Simulation summary

GGA-PBEsol run on TiSnSe₄, Bi substitutional on Se (next to 1 Sn and 2 Ti) in a sheet, with 12.5% bismuth finished: density of states within about 0.4 eV of the Fermi level = 0.288 states/eV per atom
GGA-PBEsol run on TaWMoN₃ (No. 156), neutral N vacancy (next to 3 Ta and 3 W), 24 atoms/cell finished: density of states within about 0.4 eV of the Fermi level = 0.420 states/eV per atom
GGA-PBE run on Ti₂CN (No. 166) finished: density of states within about 0.4 eV of the Fermi level = 0.333 states/eV per atom
GGA-PBEsol run on CeZrNi₄ (No. 216) finished: density of states within about 0.4 eV of the Fermi level = 1.377 states/eV per atom